DFT results

r²SCAN gives FeGa3 (P42/mnm) (remark: doubtful) a conduction-band effective mass of 1.03 m_e.
PBE gives CaMn2SbBi (P3m1) (remark: doubtful) an electronic density of states near the Fermi level (within about 0.2 eV) of 0.362 states/eV per atom.
PBE gives WGeSi (I4mm) (+1% biaxial strain in the (001) plane) a lattice parameter along the a axis of 3.318 Å, a unit-cell edge length c of 8.049 Å, a density of 10.66 g/cm³, an average distance from each atom to its closest neighbor of 2.645 Å, a minimum first-shell coordination distance d_min of W of 2.667 Å and a first-shell W bond distance (max.) of 2.749 Å.
PBE gives CoAgCu2 (P2/m) a formation energy from the elements of 0.27 eV/atom.
PBE0 predicts that ordered AlP0.25As0.75 (Fmm2) has a calculated E_gap of 2.77 eV.
PBEsol predicts that VW3 (Cmmm) (-0.5% (001) biaxial strain) has a lattice parameter along the a axis of 3.096 Å, a unit cell dimension b of 4.413 Å, a unit-cell edge length c of 8.761 Å, a density of 16.72 g/cm³, an average distance from each atom to its closest neighbor of 2.648 Å and a minimum first-shell coordination distance d_min of W of 2.632 Å.
rSCAN gives Mn3NiN (P-4m2) an electronic density of states near the Fermi level (within about 0.4 eV) of 0.499 states/eV per atom and a maximum atom-resolved spin moment of 3.247 μB.
PBE predicts that Ta6GaPb (Pm-3) has a density of 15.29 g/cm³, an average distance from each atom to its closest neighbor of 2.692 Å, a lattice parameter along the a axis of 5.290 Å and an average distance from the Ta site to its first coordination shell of 2.603 Å.
PBEsol predicts that Ba2SbI (P3m1) (cell parameters taken from Pb2SbI) has a calculated lowest direct bandgap of 0.800 eV.
PBEsol gives Ge2Bi2SeTe4 (Cm) (+3% (001) biaxial strain) a first-shell Se bond distance (max.) of 3.117 Å and a strain along the (001) plane normal of -1.031 %.
r²SCAN predicts that BaRh2Ge2 (I4/mmm) (remark: doubtful: it includes the strain energy of another functional's geometry) has a formation energy from the elements of -0.81 eV/atom.
PBE+D3(BJ) gives ZrCl4 (P2/c) (pressure: 2 GPa) (remark: doubtful) a mh* (harmonic average over directions) of 1.395 m_e.
LDA predicts that Sr2ZrSnO6 (P4/mmm) (pressure: 4 GPa) has a volume of 13.1 A^3/atom.
PBE gives NaLiTaNbO6 (R3) (-0.8% biaxial strain in the (0001) plane) a strain along the (0001) plane normal of 0.487 %.
HSE06 predicts that Sc2O3 (R-3c) (uniaxial [0001] strain of +2%) has a calculated E_gap of 6.07 eV. As measured, unstrained Sc2O3 (bixbyite, Ia-3) has a band gap of 6.3 eV.
PBE predicts that Ga5AlBi6 (Cm) has an average Bi-site bond length (4 nearest neighbors) of 2.791 Å.
PBEsol predicts that Cd2ZnS3 (C2) (+1% (001) biaxial strain) has a first-shell S bond distance (max.) of 2.530 Å and a strain along the (001) plane normal of -1.200 %.
MACE-MPA-0 (machine-learned potential) gives VMoN2 (R-3m) a volume of 9.4 A^3/atom.
r²SCAN gives w-AlN (sheared by +3.6% between the [0001] and [11-20] axes) a calculated E_gap of 4.87 eV. Measurements on unstrained AlN (wurtzite, P63mc) find a band gap of 6.2 eV (298 K).
r²SCAN predicts that InGa2Al2As5 (Cm) (+2% biaxial strain in (001), no Poisson relaxation) has a calculated lowest direct bandgap of 1.006 eV.
PBEsol predicts that Hg2Cd2O3S (P4/mmm) has a volume of 15.5 A^3/atom.
PET-OMat-S (machine-learned potential) predicts that Ta3NbNi8 (P3m1) has a bulk modulus of 214 GPa.
PET-MAD-S 1.6 (machine-learned potential) predicts that Li2SbVO6 (R-3) has a bulk modulus of 163 GPa.
rev-vdW-DF2 gives MnH2O2 (P-3m1) (cell parameters taken from MgH2O2) a G_Hill of 34.69 GPa, an E_Hill of 91.32 GPa, an elastic modulus C11 of 162.6 GPa, an elastic modulus C12 of 83.95 GPa, an elastic modulus C13 of 46.49 GPa and an elastic modulus C33 of 102.1 GPa.